Relaxed structures from a DFT study of O on As's site at the Al core of the 90° Shockley partial in AlAs (F-43m)

They can include metastable forms and reference structures, such as a clean host or a free molecule. Learned potentials proposed many of the starting structures, and made any amorphous part.

The defect in the dipole's cell (Al288As287O, charge +2, net moment 1 μB), relaxed in r2SCAN:
576
Lattice="19.6482 -19.728 0.0167 22.0094 19.728 -0.0284 0 0 16.0645" pbc="T T T"
Al 22.729 -16.019 0.016
As 22.634 -13.561 0.01
As 15.68 -13.55 0.016
Al 18.008 -12.731 0.013
Al 24.924 -12.709 0.012
As 17.98 -10.266 0.012
As 24.903 -10.261 0.006
As 10.988 -10.248 0.035
Al 20.304 -9.451 0.008
Al 13.313 -9.386 0.03
As 20.343 -6.987 0.007
As 27.234 -7.012 0.004
As 13.343 -6.887 0.037
Al 22.664 -6.163 0.003
Al 29.541 -6.22 0.024
Al 8.61 -6.128 0.024
Al 15.713 -6.144 0.015
As 29.606 -3.752 0.019
As 36.281 -3.794 -0.006
As 8.525 -3.672 0.027
As 15.853 -3.686 0.004
As 22.791 -3.698 0
Al 3.823 -2.864 0.018
Al 18.209 -2.865 0.009
As 18.491 -0.414 0.049
Al 1.099 0.418 0.01
Al 20.842 0.427 0.01
Al 14.057 0.666 0.048
As 35.474 2.836 0.012
As 21.177 2.874 0.005
Al 23.515 3.713 -0.001
Al 37.8 3.714 -0.012
Al 16.746 3.802 -0.001
As 30.65 6.124 0.044
As 16.774 6.23 0.006
As 23.631 6.171 0.004
Al 12.173 6.99 -0.012
Al 19.071 7.022 0.001
Al 25.963 6.99 0.009
Al 32.988 6.983 0.011
As 12.162 9.423 -0.006
As 19.077 9.468 0.009
As 26.001 9.454 0.005
Al 14.464 10.222 0.032
Al 21.378 10.292 0
Al 28.328 10.281 0.017
As 21.331 12.75 -0.004
As 28.302 12.748 0.001
Al 16.726 13.486 0
Al 23.639 13.571 -0.007
As 23.522 16.03 -0.02
Al 18.889 16.832 -0.021
As 3.44 -0.416 0.061
Al 30.632 3.639 0.102
As 14.434 12.666 0.077
Al 31.923 -3.02 0.232
Al 11.598 1.112 0.225
As 32.475 -0.61 0.746
As 34.778 -0.615 1.751
As 28.841 -0.475 1.942
Al 24.357 0.428 1.936
As 10.993 2.833 1.907
As 16.979 -16.84 2.016
Al 19.293 -16.013 2.02
As 19.176 -13.556 2.019
As 26.075 -13.552 2.002
Al 14.477 -12.752 2.024
Al 21.486 -12.735 2.017
As 14.475 -10.264 2.023
As 21.455 -10.277 2.013
As 28.344 -10.289 2.004
Al 23.762 -9.452 2.014
Al 30.655 -9.525 2.012
Al 9.832 -9.377 2.046
Al 16.815 -9.446 2.022
As 30.646 -7.093 2.018
As 16.86 -6.975 2.026
As 23.792 -6.995 2.01
As 9.846 -6.869 2.039
Al 19.2 -6.163 2.017
Al 26.103 -6.193 2.009
Al 12.165 -5.961 2.026
As 5.053 -3.666 2.034
As 19.331 -3.699 2.021
As 26.197 -3.729 2.001
As 12.231 -3.392 1.967
Al 35.152 -3.048 2.02
Al 21.671 -2.865 2.006
Al 28.502 -2.936 2.017
Al 14.684 -2.808 1.969
As 21.998 -0.413 1.989
Al 4.633 0.426 2.047
Al 39.327 0.436 1.972
As 4.236 2.87 2
As 17.735 2.864 2.022
As 24.685 2.877 1.995
Al 34.196 3.592 2.023
Al 6.506 3.727 1.98
Al 20.053 3.701 2.019
Al 27.056 3.686 2.005
Al 13.241 3.773 1.976
As 34.148 6.091 2.008
As 13.301 6.207 2.006
As 20.17 6.159 2.013
As 27.141 6.157 2.013
Al 8.714 7.002 1.972
Al 15.607 6.985 2.017
Al 22.484 7 2.013
As 15.614 9.427 2.035
As 22.524 9.462 2.011
As 29.521 9.465 2.028
Al 17.911 10.253 2.018
Al 24.843 10.293 2.012
As 17.871 12.707 2.019
As 24.819 12.758 2.005
Al 20.162 13.549 2.005
Al 27.141 13.598 2.014
As 20.044 16.009 1.99
Al 22.332 16.851 1.987
As 22.002 19.307 1.989
Al 32.936 -6.308 2.126
Al 7.384 -2.795 2.077
As 7.019 -0.355 2.127
As 14.957 -0.378 2.092
Al 17.344 0.427 2.059
Al 29.487 6.973 2.055
As 31.762 2.786 2.156
As 32.892 -3.872 2.269
Al 31.073 0.414 2.477
As 38.117 -0.422 3.918
Al 27.692 0.416 3.899
Al 35.737 0.421 3.888
Al 9.883 3.744 3.943
As 20.453 -16.851 4.025
Al 22.751 -16.022 4.026
As 15.677 -13.558 4.026
As 22.635 -13.568 4.023
Al 18.006 -12.738 4.024
Al 24.932 -12.748 4.016
As 10.992 -10.262 4.041
As 17.982 -10.275 4.024
As 24.891 -10.299 4.018
Al 20.305 -9.457 4.021
Al 27.193 -9.505 4.015
Al 13.313 -9.389 4.019
As 27.19 -7.065 4.018
As 20.347 -6.995 4.02
As 13.341 -6.885 4.005
Al 29.503 -6.344 4.026
Al 22.664 -6.167 4.017
Al 15.704 -6.114 4.026
Al 8.723 -5.933 4.047
As 29.492 -3.924 4.009
As 22.788 -3.707 4.011
As 15.793 -3.642 4.027
Al 3.809 -2.874 4.029
Al 18.178 -2.864 4.021
Al 25.107 -2.886 4.007
As 3.476 -0.42 4.026
As 18.495 -0.413 4.042
As 25.387 -0.427 3.976
Al 1.142 0.425 4.003
Al 20.868 0.424 4.008
As 14.232 2.75 3.974
As 28.207 2.84 4.034
As 7.62 2.923 3.992
As 21.191 2.872 4.016
As 35.452 2.864 4.01
Al 16.551 3.641 4.007
Al 23.53 3.713 4.006
Al 37.796 3.706 3.989
As 16.695 6.109 4.021
As 9.88 6.187 3.956
As 23.648 6.178 4.014
Al 12.163 7.012 4.001
Al 19.006 6.956 4.016
Al 25.981 7.012 4.017
Al 32.989 6.968 4.022
As 12.153 9.445 4.016
As 19.048 9.416 4.02
As 26.035 9.489 4.016
Al 14.467 10.206 4.048
Al 21.353 10.264 4.017
Al 28.368 10.348 4.026
As 21.319 12.726 4.012
As 28.395 12.849 4.015
Al 16.725 13.498 4.035
Al 23.627 13.559 4.009
As 23.511 16.019 3.995
Al 18.884 16.852 3.987
As 36.286 -3.773 4.05
As 8.824 -3.375 4.053
Al 11.371 -2.368 4.067
Al 13.658 0.257 4.102
As 30.647 6.116 4.085
As 14.45 12.641 4.093
Al 8.198 0.516 4.151
Al 30.618 3.632 4.152
Al 31.701 -3.045 4.271
O 11.959 -0.551 4.309
As 31.18 -0.625 4.804
Al 10.622 0.399 5.207
As 28.867 -0.623 5.779
As 34.802 -0.481 5.926
Al 39.303 0.425 5.934
As 11.007 2.801 5.891
As 16.962 -16.848 6.025
Al 19.285 -16.023 6.03
As 19.168 -13.564 6.034
As 26.082 -13.549 6.026
Al 14.511 -12.715 6.033
Al 21.481 -12.745 6.031
As 21.447 -10.286 6.031
As 28.35 -10.302 6.018
As 14.49 -10.24 6.022
Al 23.754 -9.464 6.023
Al 30.652 -9.51 6.044
Al 9.83 -9.392 6.046
Al 16.827 -9.438 6.028
As 16.869 -6.972 6.021
As 23.778 -7.011 6.026
As 9.847 -6.889 6.043
Al 19.207 -6.163 6.025
Al 26.089 -6.226 6.029
Al 12.185 -6.045 6.018
As 26.159 -3.773 6.024
As 5.041 -3.682 6.027
As 19.337 -3.703 6.017
As 12.272 -3.535 6.05
Al 28.466 -3.045 6.006
Al 21.676 -2.868 6.018
Al 35.126 -2.945 6.038
Al 7.362 -2.799 6.014
As 6.891 -0.378 6.049
As 21.994 -0.417 6.01
Al 4.566 0.429 6.041
Al 17.333 0.425 6.036
Al 24.328 0.438 5.997
As 4.246 2.879 6.017
As 17.706 2.861 6.015
As 24.668 2.885 6.019
Al 6.523 3.731 6.01
Al 13.239 3.739 5.951
Al 20.039 3.696 6.013
Al 27.026 3.707 6.019
As 13.287 6.177 6
As 20.162 6.154 6.022
As 27.13 6.172 6.03
As 34.195 6.168 6.028
Al 8.731 6.981 5.976
Al 15.592 6.968 6.026
Al 22.481 6.992 6.018
As 22.521 9.454 6.022
As 29.513 9.475 6.039
Al 17.91 10.235 6.028
Al 24.841 10.285 6.021
As 17.88 12.686 6.029
As 24.815 12.749 6.014
Al 20.163 13.552 6.017
Al 27.136 13.586 6.013
As 20.044 16.016 5.998
Al 22.335 16.857 5.999
As 22.01 19.316 5.968
As 30.644 -7.072 6.054
Al 32.944 -6.302 6.112
Al 14.682 -2.84 6.095
As 14.912 -0.381 6.115
Al 34.273 3.702 6.053
Al 29.473 6.992 6.067
As 15.609 9.412 6.052
As 32.909 -3.861 6.199
As 31.941 2.837 6.174
Al 32.589 0.456 6.489
As 10.395 -0.404 7.652
As 25.542 -0.421 7.945
Al 27.93 0.42 7.912
Al 35.959 0.4 7.886
Al 9.907 3.712 7.918
As 20.449 -16.851 8.036
Al 22.748 -16.021 8.037
As 15.678 -13.551 8.045
As 22.641 -13.562 8.037
Al 18.007 -12.732 8.042
Al 24.932 -12.711 8.019
As 17.978 -10.267 8.04
As 24.905 -10.262 8.029
Al 20.302 -9.452 8.038
Al 27.22 -9.48 8.029
Al 13.321 -9.421 8.034
As 20.343 -6.988 8.038
As 27.235 -7.022 8.038
As 13.363 -6.938 8.01
Al 15.722 -6.165 8.039
Al 22.664 -6.164 8.034
As 36.279 -3.797 8.026
As 22.792 -3.699 8.028
Al 3.831 -2.861 8.04
Al 18.222 -2.877 8.036
Al 25.116 -2.87 8.023
Al 10.875 -2.814 7.989
As 18.527 -0.427 8.001
As 38.264 -0.432 7.971
Al 1.125 0.421 8.024
Al 8.027 0.434 8.04
Al 20.867 0.424 8.003
As 35.473 2.836 8.042
As 7.646 2.881 8.015
As 21.177 2.873 8.021
As 28.237 2.86 8.004
As 14.343 3.019 8.015
Al 16.666 3.746 8.033
Al 23.515 3.714 8.023
Al 37.799 3.714 8.018
As 9.878 6.158 7.971
As 16.739 6.185 8.038
As 23.631 6.172 8.03
Al 12.164 6.982 8.009
Al 19.044 6.997 8.033
Al 25.963 6.992 8.038
Al 32.986 6.977 8.039
As 12.159 9.416 8.023
As 19.065 9.448 8.039
As 26.003 9.457 8.035
Al 21.369 10.283 8.03
Al 28.33 10.286 8.048
As 21.33 12.743 8.025
As 28.31 12.756 8.031
Al 16.723 13.483 8.03
Al 23.639 13.571 8.022
As 23.527 16.032 8.008
Al 18.887 16.831 8.01
As 10.988 -10.258 8.058
Al 29.54 -6.223 8.056
Al 8.621 -6.118 8.058
As 29.604 -3.754 8.052
As 8.543 -3.654 8.051
As 15.869 -3.706 8.05
As 3.48 -0.411 8.059
Al 30.631 3.637 8.132
As 30.649 6.121 8.072
Al 14.461 10.216 8.061
As 14.432 12.661 8.107
Al 14.06 0.621 8.195
Al 31.921 -3.021 8.265
As 32.471 -0.611 8.778
Al 11.548 0.611 9.545
As 34.775 -0.615 9.783
As 12.26 -3.613 9.933
As 16.98 -16.836 10.044
Al 19.295 -16.011 10.043
As 19.176 -13.554 10.047
As 26.073 -13.521 10.02
Al 21.487 -12.734 10.043
As 21.453 -10.275 10.044
As 28.353 -10.316 10.031
Al 23.761 -9.453 10.04
Al 30.656 -9.528 10.042
As 30.646 -7.096 10.049
As 23.79 -6.995 10.041
Al 19.199 -6.167 10.048
Al 26.102 -6.194 10.039
Al 12.19 -6.096 10.006
As 26.195 -3.729 10.033
Al 14.686 -2.857 10.025
Al 21.678 -2.865 10.036
Al 28.5 -2.937 10.049
As 28.835 -0.475 9.976
As 22.007 -0.413 10.001
Al 17.506 0.423 10.037
Al 24.362 0.426 9.96
Al 39.326 0.438 9.992
As 4.24 2.871 10.027
As 10.973 2.941 9.984
As 17.751 2.872 10.037
As 24.686 2.876 10.02
Al 20.067 3.709 10.035
Al 27.055 3.681 10.033
Al 6.492 3.771 9.992
Al 13.241 3.813 10.037
As 34.146 6.087 10.038
As 13.298 6.236 10.04
As 20.174 6.164 10.041
As 27.137 6.15 10.041
Al 8.734 6.966 9.99
Al 15.611 6.994 10.05
Al 22.488 7.002 10.04
As 22.523 9.463 10.04
Al 17.913 10.256 10.048
Al 24.842 10.292 10.042
As 17.872 12.709 10.049
As 24.815 12.757 10.035
Al 20.163 13.55 10.034
Al 27.136 13.593 10.041
As 20.045 16.01 10.019
Al 22.333 16.852 10.013
As 22.002 19.308 9.994
Al 14.476 -12.756 10.055
As 14.472 -10.271 10.051
Al 16.814 -9.456 10.054
Al 9.825 -9.407 10.073
As 16.86 -6.986 10.058
As 9.838 -6.912 10.065
As 5.041 -3.668 10.062
As 19.339 -3.702 10.051
Al 35.151 -3.047 10.051
Al 7.366 -2.803 10.087
As 15.189 -0.429 10.074
As 7.045 -0.349 10.135
Al 4.65 0.427 10.052
Al 34.195 3.589 10.054
Al 29.483 6.961 10.084
As 15.616 9.432 10.065
As 29.512 9.448 10.057
Al 32.936 -6.309 10.157
As 31.759 2.784 10.188
As 32.891 -3.873 10.301
Al 31.068 0.413 10.509
As 11.839 -0.441 11.754
As 38.123 -0.419 11.945
Al 27.684 0.414 11.933
Al 35.741 0.422 11.918
Al 24.925 -12.737 12.043
As 24.889 -10.29 12.047
Al 27.196 -9.508 12.036
As 27.191 -7.068 12.045
As 13.34 -6.918 12.048
Al 22.662 -6.167 12.05
As 29.491 -3.924 12.041
As 22.785 -3.704 12.047
Al 25.104 -2.884 12.039
Al 11.182 -2.817 11.994
As 3.445 -0.42 12.013
As 25.375 -0.424 12.013
Al 1.122 0.425 12.013
Al 20.912 0.423 12.037
As 14.335 2.883 12.015
As 21.206 2.875 12.036
As 35.453 2.865 12.042
As 7.548 3.027 12.04
Al 9.852 3.746 12.044
Al 16.642 3.706 12.047
Al 23.537 3.712 12.032
Al 37.796 3.711 12.02
As 9.877 6.189 12.015
As 23.648 6.175 12.042
Al 12.161 7.021 12.046
Al 19.035 6.982 12.05
Al 25.978 7.002 12.047
As 26.023 9.474 12.047
Al 21.362 10.273 12.049
As 21.32 12.733 12.043
As 28.36 12.806 12.046
Al 23.626 13.56 12.04
As 23.503 16.019 12.026
Al 18.886 16.854 12.017
As 20.443 -16.85 12.051
Al 22.74 -16.019 12.051
As 15.674 -13.552 12.063
As 22.631 -13.565 12.05
Al 18.006 -12.738 12.057
As 10.99 -10.276 12.074
As 17.979 -10.275 12.06
Al 20.303 -9.455 12.055
Al 13.315 -9.409 12.06
As 20.342 -6.992 12.056
Al 29.504 -6.344 12.057
Al 15.701 -6.138 12.061
Al 8.681 -6.021 12.077
As 36.288 -3.77 12.081
As 15.81 -3.666 12.064
As 8.707 -3.496 12.081
Al 3.796 -2.872 12.058
Al 18.195 -2.863 12.053
As 18.565 -0.416 12.07
Al 14.107 0.429 12.08
As 28.202 2.837 12.067
As 30.643 6.11 12.117
As 16.729 6.156 12.054
Al 32.987 6.96 12.055
As 19.059 9.435 12.052
As 12.153 9.452 12.051
Al 14.469 10.211 12.081
Al 28.353 10.317 12.058
As 14.452 12.645 12.124
Al 16.727 13.501 12.065
Al 7.965 0.625 12.233
Al 30.615 3.627 12.185
Al 31.7 -3.044 12.303
As 31.178 -0.624 12.837
Al 10.273 0.558 13.306
As 28.864 -0.622 13.812
Al 28.466 -3.045 14.039
As 34.807 -0.478 13.958
Al 24.32 0.438 14.042
Al 39.304 0.425 13.966
As 17.764 2.873 14.049
Al 20.077 3.705 14.045
Al 13.304 3.761 14.036
As 13.299 6.197 14.038
Al 8.712 7.005 14.013
As 24.804 12.741 14.047
Al 20.166 13.557 14.05
Al 27.122 13.569 14.048
As 20.044 16.02 14.031
Al 22.334 16.859 14.033
As 22.012 19.319 13.997
As 16.959 -16.847 14.057
Al 19.281 -16.023 14.062
As 19.168 -13.564 14.067
As 26.06 -13.516 14.07
Al 14.509 -12.706 14.076
Al 21.481 -12.744 14.063
As 21.447 -10.285 14.063
As 28.345 -10.283 14.05
As 14.483 -10.227 14.079
Al 23.755 -9.465 14.058
Al 30.653 -9.505 14.079
Al 9.827 -9.406 14.081
Al 16.825 -9.436 14.067
As 30.645 -7.068 14.087
As 16.863 -6.971 14.066
As 23.778 -7.01 14.059
As 9.842 -6.91 14.08
Al 32.947 -6.299 14.144
Al 19.202 -6.158 14.064
Al 26.089 -6.225 14.057
Al 12.189 -6.071 14.075
As 26.158 -3.771 14.055
As 5.01 -3.702 14.061
As 19.335 -3.696 14.059
As 12.262 -3.578 14.087
Al 21.675 -2.864 14.056
Al 35.129 -2.943 14.07
Al 7.318 -2.81 14.071
Al 14.679 -2.823 14.091
As 6.71 -0.409 14.076
As 15.085 -0.384 14.142
As 21.982 -0.411 14.071
Al 4.441 0.418 14.069
Al 17.435 0.425 14.081
As 4.203 2.878 14.054
As 11.025 2.865 14.065
As 24.663 2.885 14.055
Al 27.022 3.703 14.053
Al 34.274 3.703 14.087
Al 6.461 3.773 14.067
As 20.18 6.163 14.055
As 27.127 6.167 14.064
As 34.195 6.17 14.065
Al 15.608 6.987 14.064
Al 22.493 6.995 14.051
Al 29.471 6.984 14.101
As 15.615 9.428 14.086
As 22.523 9.455 14.055
As 29.509 9.464 14.073
Al 17.917 10.246 14.061
Al 24.84 10.279 14.055
As 17.882 12.694 14.062
As 32.911 -3.858 14.23
As 31.941 2.838 14.208
Al 32.592 0.457 14.521
As 10.058 -0.518 15.547
Al 27.928 0.421 15.947
Al 35.964 0.401 15.92
Al 10.849 -2.802 15.996
As 25.539 -0.42 15.985
As 38.271 -0.43 16.007
Al 7.851 0.424 16.046
As 7.623 2.891 16.031
As 28.236 2.862 16.039
Al 9.859 3.809 16.036
As 9.862 6.23 16.02
As 20.434 -16.854 16.075
Al 27.213 -9.467 16.063
Al 25.116 -2.87 16.057
As 14.473 3.065 16.053
